Calculated properties

Task: estimate the GFN1-xTB (tight binding) result for rhombohedral graphite (C) (R-3m) (started as R-3m (form 2)).
Answer: energy relative to the P63/mmc phase -2.86 meV/atom

Q: What does DFT-LDA give for BN (P-6m2) (remark: doubtful: it includes the strain energy of another functional's geometry)?
A: The energy relative to the P63/mmc phase is -2.17 meV/atom.

Q: What does rev-vdW-DF2 give for InS (C2/m) (remark: doubtful: it includes the strain energy of another functional's geometry)?
A: The energy relative to the P63/mmc phase is -7.03 meV/atom.

Task: estimate the DFT (PBE) result for BaH2 (Pnma).
Answer: energy relative to the P63/mmc phase -22.62 meV/atom

Task: estimate the DFT (r2SCAN) result for δ′-NbN (P63/mmc) (relaxed from the NiAs structure type) (remark: doubtful: it includes the strain energy of another functional's geometry).
Answer: energy relative to the P63/mmc phase 180.8 meV/atom

Task: estimate the DFT (r2SCAN) result for ordered Mg0.5Zn0.5 (R-3m) (remark: doubtful: it includes the strain energy of another functional's geometry).
Answer: energy relative to the P63/mmc phase 115.4 meV/atom

Task: estimate the DFT (PBEsol) result for B1 SrO.
Answer: energy relative to the P63/mmc phase -81.17 meV/atom

Q: What does PET-OMat-S (machine-learned potential) give for β-MoB2?
A: The energy relative to the P63/mmc phase is -3.29 meV/atom.

Task: estimate the DFT (PBE) result for antifluorite Na2S (Fm-3m).
Answer: energy relative to the P63/mmc phase -104.5 meV/atom

Task: estimate the rigid-ion Morse (force field) result for cubic perovskite BaZrO3 (optimized from Pm-3m input geometry).
Answer: energy relative to the P63/mmc phase -95.05 meV/atom

Q: What does r2SCAN+D4 give for CuSe (F-43m) (remark: doubtful: it includes the strain energy of another functional's geometry)?
A: The energy relative to the P63/mmc phase is -1.14 meV/atom.

Task: estimate the PET-MAD-S 1.6 (machine-learned potential) result for PtSb (F-43m).
Answer: energy relative to the P63/mmc phase 258.6 meV/atom

Q: What does PW91 give for hexagonal close-packed Al (initial structure: hcp) (remark: doubtful: it includes the strain energy of another functional's geometry)?
A: The energy relative to the P63/mmc phase is 18.70 meV/atom.

Task: estimate the SevenNet-l3i5 (machine-learned potential) result for rhombohedral InSe (remark: doubtful: it includes the strain energy of another functional's geometry).
Answer: energy relative to the P63/mmc phase 2.14 meV/atom

Task: estimate the DFT (PBE) result for HfN (P63/mmc) (relaxed from the NiAs structure type) (remark: doubtful: it includes the strain energy of another functional's geometry).
Answer: energy relative to the P63/mmc phase 326.4 meV/atom

Q: What does DFT-LDA give for alpha-cristobalite GeO2 (remark: doubtful: it includes the strain energy of another functional's geometry)?
A: The energy relative to the P63/mmc phase is -153.5 meV/atom.